According to GGA-PBEsol, H2InFeS4 in No. 6 has a mean radius of the first coordination shell around the sulfur site of 2.095 Å.
At the GGA-PBEsol level, HfZr3S8 in No. 6 shows a mean radius of the first coordination shell around the sulfur site of 2.604 Å.
At the GGA-PBE level, GaAlS3 in No. 12 shows a mean radius of the first coordination shell around the sulfur site of 2.395 Å.
At the GGA-PBEsol level, AuBiS4 in No. 10 shows a mean radius of the first coordination shell around the sulfur site of 2.798 Å.
At the GGA-PBE level, TaVS5 in No. 6 shows a mean radius of the first coordination shell around the sulfur site of 2.383 Å.
At the GGA-PBEsol level, WMoS6 in No. 4 shows a mean radius of the first coordination shell around the sulfur site of 2.219 Å.
According to rVV10, WMo3S12 in No. 6 has a mean radius of the first coordination shell around the sulfur site of 2.290 Å.
According to GGA-PBEsol, Cd3S3O10 in No. 4 has a mean radius of the first coordination shell around the sulfur site of 1.532 Å.